At the r2SCAN level, the (010) surface of Hf3SnO8 (P2) shows a surface energy of 1.48 J/m2.
According to r2SCAN+rVV10, the (0 1 0) surface of Se$_5$Y$_2$ (Cmcm) has a surface energy of 0.18 J/m2.
At the r2SCAN+rVV10 level, the (210) surface of Cs2Rb2O (Pbam) shows a surface energy of 0.15 J/m2.
According to r2SCAN, the (3 1 0) surface of HfNTi (Cmmm) has a surface energy of 2.21 J/m2.
According to r2SCAN+rVV10, the (1 0 0) surface of Ag$_3$SbSe$_4$ (Pmn2$_1$) has a surface energy of 0.38 J/m2.
At the r2SCAN level, the (1 0 3) surface of LaN$_2$Ti$_2$ (Immm) shows a surface energy of 1.15 J/m2.
At the r2SCAN+rVV10 level, the (1 1 0) surface of CaGe$_4$O$_{12}$Y$_2$ (P4/nbm) shows a surface energy of 1.33 J/m2.
According to r2SCAN+U, the (1 2 0) surface of terbium orthoferrite (TbFeO$_3$) (Pnma) has a surface energy of 1.56 J/m2.
At the r2SCAN+rVV10 level, the (1 0 2) surface of Ga$_2$GeN$_4$Zn (I$\bar{4}$2m) shows a surface energy of 2.26 J/m2.
At the r2SCAN level, the (1 1 1) surface of B20 GeRu (P2$_1$3) (remark: may be polar) shows a surface energy of 1.95 J/m2.
According to r2SCAN, the (1 1 2) surface of Pd$_3$Rh$_3$Zr$_2$ (Pmmm) has a surface energy of 2.04 J/m2.
According to r2SCAN, the (3 3 1) surface of InMg$_2$Pd (F$\bar{4}$3m) has a surface energy of 0.78 J/m2.
According to r2SCAN, the (10$\bar{1}$1) surface of Mo$_4$Ru (R$\bar{3}$m) has a surface energy of 2.99 J/m2.
According to r2SCAN, the (1 1 1) surface of CoSc (Pm$\bar{3}$m) has a surface energy of 2.03 J/m2.
According to r2SCAN, the (100) surface of Sc3IrZn2 (Cmmm) has a surface energy of 1.45 J/m2.
At the r2SCAN level, the (2 1 $\bar{1}$) surface of FeMnO$_6$Y$_2$ (P2$_1$/c) shows a surface energy of 1.22 J/m2.
At the r2SCAN level, the (0 1 2) surface of CuLi$_5$O$_8$P$_2$ (Pm) shows a surface energy of 0.57 J/m2.
At the r2SCAN+rVV10 level, the (0 0 1) surface of Bi$_4$Hg$_3$Sb$_2$ (P$\bar{1}$) shows a surface energy of 0.42 J/m2.
At the r2SCAN+rVV10 level, the (311) surface of YAgSb (F-43m) (remark: perhaps lowered by a distortion) shows a surface energy of 0.68 J/m2.
At the r2SCAN+rVV10 level, the (1 0 1) surface of MgS$_7$Y$_4$ (Cm) shows a surface energy of 0.74 J/m2.
According to r2SCAN, the (10$\bar{1}$2) surface of Ga$_3$Y$_5$ (P6$_3$/mcm) has a surface energy of 1.07 J/m2.
According to r2SCAN+rVV10, the (0 2 1) surface of MgSb$_2$Sn$_2$ (Cmc2$_1$) has a surface energy of 0.42 J/m2.
According to r2SCAN+rVV10, the (0 1 0) surface of tetrafluoroethylene (C$_2$F$_4$) (P2$_1$/c) has a surface energy of 0.11 J/m2.
At the PBEsol level, the (1 1 1) surface of cobalt mononitride (CoN) (F$\bar{4}$3m) (spin-restricted) shows a surface energy of 1.32 J/m2.